hydrogen interstitial (H_i) in a-In-Hf-Zn-O with In:Hf:Zn = 3:1:2, site-averaged value by HSE06 (relaxed in HSE06) + transition-state theory with r2SCAN prefactors (remark: a learned potential made the glass; not checked against measurements; leaves out hops that are too fast for the theory, which lowers the mean) → log10 of the lowest-barrier hop's rate per second (charge +1, the proton moves to another O, at 400 °C) 8.5
interstitial hydrogen in amorphous indium silicon oxide (In:Si = 5:1), site-averaged value by HSE06 (relaxed in HSE06) + transition-state theory with r2SCAN prefactors (remark: a learned potential made the glass; not checked against measurements; only 6 of 18 sites gave a value; in r2SCAN it would probably ionise first at some sites; a larger cell would probably lower r2SCAN's barrier at some sites) → log10 of the lowest-barrier hop's rate per second (charge -1, from H on metal to a hydroxyl, at 100 °C) 1.7, log10 of the lowest-barrier hop's rate per second (charge -1, from H on metal to a hydroxyl, at 250 °C) 5.1, log10 of the lowest-barrier hop's rate per second (charge -1, from H on metal to a hydroxyl, at 400 °C) 6.9